DFT results

## hexagonal Mo1 S8 V4 (P6₃/mmc, No. 194)
r2SCAN results
plasma frequency: 0.73 eV
rms Fermi velocity: 2.50 ×10⁵ m/s
resistivity times mean free path: 247 ×10⁻¹⁶ Ω m²
lowest plasma frequency: 0.63 eV
highest plasma frequency: 0.91 eV
resistivity times mean free path along best axis: 179 ×10⁻¹⁶ Ω m²

## hexagonal Al3 Mn1 Ru2 Ti3 (P6̄2m, No. 189)
r2SCAN results
plasma frequency: 2.43 eV
rms Fermi velocity: 2.76 ×10⁵ m/s
resistivity times mean free path: 24.4 ×10⁻¹⁶ Ω m²
lowest plasma frequency: 2.00 eV
highest plasma frequency: 3.11 eV
resistivity times mean free path along best axis: 16.8 ×10⁻¹⁶ Ω m²

## tetragonal Ni1 Ti1 Zn2 (I4/mmm, No. 139)
r2SCAN results
plasma frequency: 3.63 eV
rms Fermi velocity: 3.82 ×10⁵ m/s
resistivity times mean free path: 15.2 ×10⁻¹⁶ Ω m²
lowest plasma frequency: 3.17 eV
highest plasma frequency: 3.83 eV
resistivity times mean free path along best axis: 13.5 ×10⁻¹⁶ Ω m²

## hexagonal Rh1 Sb2 Zr6 (P6̄2m, No. 189)
r2SCAN results
plasma frequency: 3.33 eV
rms Fermi velocity: 3.88 ×10⁵ m/s
resistivity times mean free path: 17.5 ×10⁻¹⁶ Ω m²
lowest plasma frequency: 2.06 eV
highest plasma frequency: 4.99 eV
resistivity times mean free path along best axis: 8.14 ×10⁻¹⁶ Ω m²

## orthorhombic Pt1 Si1 Zr2 (Amm2, No. 38)
r2SCAN results
plasma frequency: 3.93 eV
rms Fermi velocity: 3.53 ×10⁵ m/s
resistivity times mean free path: 11.7 ×10⁻¹⁶ Ω m²
lowest plasma frequency: 2.85 eV
highest plasma frequency: 4.69 eV
resistivity times mean free path along best axis: 8.13 ×10⁻¹⁶ Ω m²

## tetragonal Al4 Ti5 W1 (P4/mmm, No. 123)
r2SCAN results
plasma frequency: 2.41 eV
rms Fermi velocity: 2.59 ×10⁵ m/s
resistivity times mean free path: 24.5 ×10⁻¹⁶ Ω m²
lowest plasma frequency: 0.55 eV
highest plasma frequency: 2.92 eV
resistivity times mean free path along best axis: 16.8 ×10⁻¹⁶ Ω m²

## rhombohedral As4 P1 S3 Sc8 (R3̄m, No. 166)
r2SCAN results
plasma frequency: 4.46 eV
rms Fermi velocity: 6.97 ×10⁵ m/s
resistivity times mean free path: 17.5 ×10⁻¹⁶ Ω m²
lowest plasma frequency: 4.44 eV
highest plasma frequency: 4.48 eV
resistivity times mean free path along best axis: 17.5 ×10⁻¹⁶ Ω m²

## monoclinic Fe3 Ga1 Ni6 (P2₁/m, No. 11)
r2SCAN results
plasma frequency: 4.71 eV
rms Fermi velocity: 4.06 ×10⁵ m/s
resistivity times mean free path: 12.8 ×10⁻¹⁶ Ω m²
lowest plasma frequency: 4.46 eV
highest plasma frequency: 4.90 eV
resistivity times mean free path along best axis: 9.44 ×10⁻¹⁶ Ω m²

## cubic Ir3 La3 Sb4 (I4̄3d, No. 220)
r2SCAN results
plasma frequency: 1.12 eV
rms Fermi velocity: 1.51 ×10⁵ m/s
resistivity times mean free path: 66.7 ×10⁻¹⁶ Ω m²

## tetragonal Ir6 Mn1 Re1 (P4/mmm, No. 123)
r2SCAN results
plasma frequency: 5.11 eV
rms Fermi velocity: 4.76 ×10⁵ m/s
resistivity times mean free path: 9.75 ×10⁻¹⁶ Ω m²
lowest plasma frequency: 3.13 eV
highest plasma frequency: 5.86 eV
resistivity times mean free path along best axis: 7.38 ×10⁻¹⁶ Ω m²

## Mg4ZrZn5 (P4/mmm)
r2SCAN results
plasma frequency: 5.32 eV
rms Fermi velocity: 7.79 ×10⁵ m/s
resistivity times mean free path: 14.6 ×10⁻¹⁶ Ω m²
lowest plasma frequency: 4.14 eV
highest plasma frequency: 5.82 eV
resistivity times mean free path along best axis: 12.7 ×10⁻¹⁶ Ω m²

## rhombohedral Ba1 Ga4 Pt2 Rh1 (R3̄m, No. 166)
r2SCAN results
plasma frequency: 4.56 eV
rms Fermi velocity: 5.06 ×10⁵ m/s
resistivity times mean free path: 15.0 ×10⁻¹⁶ Ω m²
lowest plasma frequency: 2.34 eV
highest plasma frequency: 5.34 eV
resistivity times mean free path along best axis: 11.7 ×10⁻¹⁶ Ω m²

## SrAuCd (Pnma)
r2SCAN results
plasma frequency: 3.95 eV
rms Fermi velocity: 5.53 ×10⁵ m/s
resistivity times mean free path: 19.3 ×10⁻¹⁶ Ω m²
lowest plasma frequency: 3.55 eV
highest plasma frequency: 4.38 eV
resistivity times mean free path along best axis: 15.0 ×10⁻¹⁶ Ω m²

## cubic CmPd₃ (Pm3̄m, No. 221)
r2SCAN results
plasma frequency: 4.64 eV
rms Fermi velocity: 7.71 ×10⁵ m/s
resistivity times mean free path: 18.1 ×10⁻¹⁶ Ω m²

## Ba2Rh3Ge (R-3m)
r2SCAN results
plasma frequency: 3.82 eV
rms Fermi velocity: 5.00 ×10⁵ m/s
resistivity times mean free path: 18.7 ×10⁻¹⁶ Ω m²
lowest plasma frequency: 3.69 eV
highest plasma frequency: 4.07 eV
resistivity times mean free path along best axis: 17.9 ×10⁻¹⁶ Ω m²

## monoclinic Ag3 Cu2 (C2/m, No. 12)
r2SCAN results
plasma frequency: 8.09 eV
rms Fermi velocity: 11.6 ×10⁵ m/s
resistivity times mean free path: 9.08 ×10⁻¹⁶ Ω m²
lowest plasma frequency: 7.81 eV
highest plasma frequency: 8.38 eV
resistivity times mean free path along best axis: 8.59 ×10⁻¹⁶ Ω m²